Calculated properties

HSE predicts that trigonal CuLuTe₂ (space group P3m1) has a theoretical band gap of 1.2 eV.

HSE06 with spin-orbit coupling gives Cs2Bi4Se7 (space group P21/m) an excess of the least direct gap over the band gap by HSE06 with spin-orbit coupling of 0.00 eV and a narrowing of HSE06's band gap by spin-orbit coupling of 0.58 eV.

r2SCAN+rVV10 predicts that monoclinic Hg₃Te₂S (space group Cc) has a volume of 31 Å³ per atom.

r2SCAN+rVV10 predicts that tetragonal PdBF₅ (space group P4/n) (remark: with most of the surface rearranged) has an elongation of the equilibrium shape of 1.36, a flatness of the equilibrium shape of 1, a share of the equilibrium shape on its main form of face of 56 %, a mean surface energy of the equilibrium shape of 0.47 J/m², a formation energy of a 5 nm particle of -2.292 eV per atom and a sphericity of the equilibrium shape of 0.892.

HSE gives monoclinic PdZnLa₂O₆ (space group P2₁/c) a volume of 12 Å³ per atom.

r²SCAN predicts that orthorhombic PdNi₄ (space group Immm) has a shear modulus of 89 GPa and a Young's modulus of 233 GPa.

HSE predicts that Ra2AuScO4 (space group P4/mmm) has a theoretical least direct gap of 3.28 eV and a theoretical band gap with spin-orbit coupling of 3.01 eV.

r²SCAN gives cubic antiperovskite Sr₃AsN a bulk modulus of 52 GPa.

RPA, on RPBE's structures predicts that a (001) slab of orthorhombic Pd₃MnGe₂ (space group Pnma) has an adsorption energy of H in the RPA of -0.24 eV.

HSE06+D3 predicts that chalcopyrite CdSnP2 (space group I-42d) has a volume of 24 Å³ per atom.

r²SCAN gives monoclinic RhZr₂Ge₂ (space group C2/m) a formation energy of -0.9 eV per atom.

r²SCAN gives orthorhombic TiZr₃O₈ (space group Fmm2) a density of 5.62 g/cm³ and a cohesive energy of 7.32 eV/atom.